First-principles data

With PBE, we obtain for Ga₃Al₃AsP₅ (space group P1) a formation energy of -0.50 eV per atom.
Calculations on ordered NaBr₀.₇₅Cl₀.₂₅ (space group Pm3̄m) with GW (G0W0 from PBE) yield a calculated smallest direct gap of 7.027 eV.
With GW (G0W0 from PBE), we obtain for LaYTe₃ (space group P3m1) a calculated band gap of 1.30 eV.
With PET-OMat-S (machine-learned potential), we obtain for V₆SnSb (space group Pm3̄) (biaxial ε_∥ = +1%, (110) plane) an energy relative to the unstrained cell of 1.700 meV/atom and a mean in-plane stress, positive in tension of 1.862 GPa.